DFT results

compound  case  functional  remark  result
wurtzite Al0.75Sc0.25N with 8.33% Ga on the cation sublattice  single-domain (0001) epitaxial film, -3% biaxial strain, alloy modeled by one Al32Sc12Ga4N48 SQS  DFT-LDA  not checked against measurements  elastic stiffness constant C11 354 GPa; elastic stiffness constant C12 179 GPa; elastic stiffness constant C13 142 GPa; elastic stiffness constant C33 325 GPa; elastic stiffness constant C44 78 GPa
Mg-substituted polar orthorhombic Hf0.5Zr0.5O2 with Mg on 3.12% of cation sites, having compensating vacancies on 1.56% and uncompensated vacancies on 3.12% of its O sites  cell and ions relaxed to zero stress, single Zr16Hf15MgO61 SQS cell, single-domain state, 1 along the long axis, 3 along P measured from the fluorite phase  r2SCAN meta-GGA  not checked against measurements  elastic stiffness constant C11 333 GPa; elastic stiffness constant C22 380 GPa; elastic stiffness constant C33 376 GPa; elastic stiffness constant C23 124 GPa; elastic stiffness constant C13 101 GPa; elastic stiffness constant C12 128 GPa
Al/Nb co-substituted Pca2₁ Hf0.5Zr0.5O2 (Al on 12.5% of cation sites, Nb on 12.5% of cation sites)  cell and ions relaxed to zero stress, single Hf12Zr12Al4Nb4O64 SQS cell, single-domain state, 1 along the long axis, 3 along P measured from the fluorite phase  DFT (PBEsol)  not checked against measurements  elastic stiffness constant C11 226 GPa; elastic stiffness constant C22 344 GPa; elastic stiffness constant C33 331 GPa; elastic stiffness constant C23 107 GPa; elastic stiffness constant C13 45 GPa; elastic stiffness constant C12 83 GPa
polar orthorhombic (Pca21) HfO2 with N on 3.12% of the anion sites and F on 3.12% of the anion sites  zero stress, Hf32O60N2F2 supercell, single domain, axis 1 ∥ long axis, axis 3 ∥ P (fluorite reference)  r²SCAN+rVV10  not checked against measurements  elastic stiffness constant C11 412 GPa; elastic stiffness constant C22 418 GPa; elastic stiffness constant C33 417 GPa; elastic stiffness constant C23 139 GPa; elastic stiffness constant C13 120 GPa; elastic stiffness constant C12 157 GPa
Pca2₁ HfO2 with 3.12% Mg on cation sites, compensated by vacancies on 1.56% of O sites  (111) thin film under -3% epitaxial strain, equal biaxial, one Hf31MgO63 SQS supercell, single-domain, Cartesian 1 along the longest lattice vector of the polar cell, 3 along +P with fluorite as the zero of polarization  r2SCAN meta-GGA  not checked against measurements  elastic stiffness constant C11 443 GPa; elastic stiffness constant C22 428 GPa; elastic stiffness constant C33 415 GPa; elastic stiffness constant C23 147 GPa; elastic stiffness constant C13 144 GPa; elastic stiffness constant C12 184 GPa
ferroelectric Pca21-phase Hf0.5Zr0.5O2 with uncompensated V_O (1.56% of O sites)  (001) thin film under +2% epitaxial strain, equal biaxial, one Hf16Zr16O63 SQS supercell, single-domain, Cartesian 1 along the longest lattice vector of the polar cell, 3 along +P with fluorite as the zero of polarization  r²SCAN+rVV10  not checked against measurements  elastic stiffness constant C11 278 GPa; elastic stiffness constant C22 369 GPa; elastic stiffness constant C33 337 GPa; elastic stiffness constant C23 106 GPa; elastic stiffness constant C13 74 GPa; elastic stiffness constant C12 87 GPa
La/Nb co-substituted Pca2₁ HfO2 (La on 3.12% of cation sites, Nb on 3.12% of cation sites)  cell and ions relaxed to zero stress, single Hf30LaNbO64 SQS cell, single-domain state, 1 along the long axis, 3 along P measured from the fluorite phase  r²SCAN+rVV10  not checked against measurements  elastic stiffness constant C11 384 GPa; elastic stiffness constant C22 407 GPa; elastic stiffness constant C33 389 GPa; elastic stiffness constant C23 134 GPa; elastic stiffness constant C13 113 GPa; elastic stiffness constant C12 151 GPa
Li/Si co-substituted wurtzite AlN with cation-site fractions of 4.17% Li and 8.33% Si  stress-free, Al42Si4Li2N48 SQS supercell, one configuration, monodomain  HSE06 hybrid DFT  not checked against measurements  elastic stiffness constant C11 392 GPa; elastic stiffness constant C12 134 GPa; elastic stiffness constant C13 106 GPa; elastic stiffness constant C33 371 GPa; elastic stiffness constant C44 121 GPa
Pca2₁ Hf0.5Zr0.5O2 with 3.12% Ca on cation sites, compensated by vacancies on 1.56% of O sites  (001) thin film under 0% epitaxial strain, equal biaxial, one Zr16Hf15CaO63 SQS supercell, single-domain, Cartesian 1 along the longest lattice vector of the polar cell, 3 along +P with fluorite as the zero of polarization  r²SCAN+rVV10  not checked against measurements  elastic stiffness constant C11 378 GPa; elastic stiffness constant C22 388 GPa; elastic stiffness constant C33 384 GPa; elastic stiffness constant C23 128 GPa; elastic stiffness constant C13 118 GPa; elastic stiffness constant C12 150 GPa
polar o-phase HfO2 with Zr replacing 75% of the cations plane by plane, in adjacent cation planes normal to its b axis  zero stress, Zr24Hf8O64 supercell, single domain, axis 1 ∥ long axis, axis 3 ∥ P (fluorite reference)  HSE06 hybrid DFT  not checked against measurements  elastic stiffness constant C11 363 GPa; elastic stiffness constant C22 410 GPa; elastic stiffness constant C33 402 GPa; elastic stiffness constant C23 132 GPa; elastic stiffness constant C13 103 GPa; elastic stiffness constant C12 139 GPa
wurtzite GaN with 33.3% In on the cation sublattice  single-domain (0001) epitaxial film, +2% biaxial strain, alloy modeled by one Ga32In16N48 SQS  r²SCAN+rVV10  not checked against measurements  elastic stiffness constant C11 276 GPa; elastic stiffness constant C12 103 GPa; elastic stiffness constant C13 93 GPa; elastic stiffness constant C33 290 GPa; elastic stiffness constant C44 80 GPa
wurtzite Al0.75Sc0.25N with Si on 6.25% of the cation sites and compensating vacancies on 2.08% of the cation sites  (0001) film at +3% biaxial strain, one quasi-random Al32Sc12Si3N48 cell, single domain  r²SCAN+rVV10  not checked against measurements  elastic stiffness constant C11 290 GPa; elastic stiffness constant C12 117 GPa; elastic stiffness constant C13 114 GPa; elastic stiffness constant C33 159 GPa; elastic stiffness constant C44 118 GPa
Pca2₁ HfO2 with 6.25% Gd on cation sites, compensated by vacancies on 1.56% of O sites  (111) thin film under +2% epitaxial strain, equal biaxial, one Hf30Gd2O63 SQS supercell, single-domain, Cartesian 1 along the longest lattice vector of the polar cell, 3 along +P with fluorite as the zero of polarization  r2SCAN meta-GGA  not checked against measurements  elastic stiffness constant C11 247 GPa; elastic stiffness constant C22 364 GPa; elastic stiffness constant C33 364 GPa; elastic stiffness constant C23 104 GPa; elastic stiffness constant C13 57 GPa; elastic stiffness constant C12 85 GPa
wurtzite GaN with 16.7% La on the cation sublattice  single-domain (0001) epitaxial film, +2% biaxial strain, alloy modeled by one Ga40La8N48 SQS  DFT (PBEsol)  not checked against measurements  elastic stiffness constant C11 227 GPa; elastic stiffness constant C12 98 GPa; elastic stiffness constant C13 91 GPa; elastic stiffness constant C33 251 GPa; elastic stiffness constant C44 67 GPa
Pca2₁ HfO2 with 6.25% Y on cation sites, compensated by vacancies on 1.56% of O sites  (111) thin film under +2% epitaxial strain, equal biaxial, one Hf30Y2O63 SQS supercell, single-domain, Cartesian 1 along the longest lattice vector of the polar cell, 3 along +P with fluorite as the zero of polarization  DFT (PBEsol)  not checked against measurements  elastic stiffness constant C11 292 GPa; elastic stiffness constant C22 361 GPa; elastic stiffness constant C33 362 GPa; elastic stiffness constant C23 111 GPa; elastic stiffness constant C13 81 GPa; elastic stiffness constant C12 107 GPa
wurtzite ZnS with 8.33% Mg on the cation sublattice  stress-free, Zn44Mg4S48 SQS supercell, one configuration, monodomain  DFT-LDA  not checked against measurements  elastic stiffness constant C11 131 GPa; elastic stiffness constant C12 64 GPa; elastic stiffness constant C13 51 GPa; elastic stiffness constant C33 155 GPa; elastic stiffness constant C44 29 GPa